DFT results

At the r²SCAN ΔSCF level, an In atom (neighbours O at 2.06, 2.12, 2.16, 2.29 and 2.38 Å; H at 1.87 Å; nearest metal In at 3.23 Å; 1.87 Å from the defect) at an O vacancy holding one H (charge +1; as H on metal; the missing O was bonded to 4 In; nearest metals In at 1.9 Å, In at 2.1 Å, In at 2.4 Å, In at 2.6 Å and In at 3.3 Å) in indium zinc oxide (amorphous, 2 In per 1 Zn) (remark: not checked against measurements; a learned potential made the glass; without the cell's charged background, about 0.2 eV higher per unit of positive charge) shows an In 3d binding energy relative to the average for indium in the defect-free film of -0.38 eV.
At the r²SCAN ΔSCF level, an In atom (neighbours O at 2.06, 2.06, 2.17 and 2.17 Å; H at 1.87 Å; nearest metal Zn at 3.07 Å; 1.87 Å from the defect) at interstitial H (charge -1; as H on metal; nearest metals In at 1.9 Å, In at 2.0 Å, In at 2.8 Å, Zn at 3.0 Å and In at 3.2 Å) in indium zinc oxide (amorphous, 5 In per 1 Zn) (remark: not checked against measurements; a learned potential made the glass; usually not the lowest form at this charge; includes a lasting rearrangement of the glass; without the cell's charged background, about 0.2 eV higher per unit of positive charge) shows an In 3d binding energy relative to the average for indium in the defect-free film of -0.24 eV.
At the r²SCAN ΔSCF level, an In atom (with a share of the trapped electrons; neighbours O at 2.10, 2.21, 2.22 and 2.64 Å; nearest metal Zn at 2.60 Å; 1.75 Å from the defect) at an O vacancy with one H 3.1 Å away (charge -1; as H on metal; the missing O was bonded to 2 Ga and 1 Zn; the metals nearest to the vacant site are In at 1.8 Å, Zn at 2.1 Å, Ga at 2.7 Å, In at 3.0 Å and Ga at 3.1 Å) in amorphous In-Ga-Zn-O (In:Ga:Zn = 1:1:2) (remark: not checked against measurements; a learned potential made the glass; it may ionize in a larger cell; metals trap two of the electrons, and in HSE06 such forms are almost never as stable as charge +1; without the cell's charged background, about 0.2 eV higher per unit of positive charge) shows an In 3d binding energy relative to the average for indium in the defect-free film of -0.61 eV.
According to LAK ΔSCF on r²SCAN geometries, an In atom (with a share of the trapped electrons; neighbours O at 2.12, 2.15, 2.19 and 2.23 Å; nearest metal In at 2.91 Å; 5.06 Å from the defect) at an O vacancy holding one H (charge -1; as H on metal; the missing O was bonded to 3 In and 1 Ga; nearest metals In at 1.9 Å, In at 2.0 Å, Ga at 2.1 Å, In at 2.7 Å and Ga at 3.7 Å) in indium gallium oxide (amorphous, 3 In per 1 Ga) (remark: not checked against measurements; a learned potential made the glass; it may ionize in a larger cell; metals trap two of the electrons, and in HSE06 such forms are almost never as stable as charge +1; without the cell's charged background, about 0.2 eV higher per unit of positive charge) has an In 3d binding energy relative to the average for indium in the defect-free film of -0.30 eV.